formula, theory, remark, log10 k_des(200 °C) in s⁻¹, log10 k_des(300 °C) in s⁻¹, log10 k_des(400 °C) in s⁻¹
CH3CH(CH3)NCCH2 on η2-CuAl(001) with mixed Al/Cu termination (cell axes ordered b < c < a), detailed balance with unit sticking on rev-vdW-DF2, this method missed its lab check on binding energies, -8.8, -3.9, -0.5
Ni(CO)4 adsorbed on Al-terminated NiAl(100), detailed balance with unit sticking on rev-vdW-DF2, "this method missed its lab check on binding energies; some starts fell apart, so it may be short-lived", -3.7, 0.2, 2.9
Al/Ru-terminated RuAl(110) with adsorbed AlH2Cl, detailed balance with unit sticking on optB88-vdW//rev-vdW-DF2, the same calculation in rev-vdW-DF2 missed its lab check on binding energies, -22.0, -15.4, -10.8
CH3F adsorbed on Al-terminated D023-ZrAl3(110), detailed balance with unit sticking on rev-vdW-DF2, this method missed its lab check on binding energies, 12.0, 12.4, 12.6
"HCl adsorbate on Ni2Al3(10-11), Al-terminated", detailed balance with unit sticking on rev-vdW-DF2, "this method missed its lab check on binding energies; some starts fell apart, so it may be short-lived", 11.2, 11.6, 11.8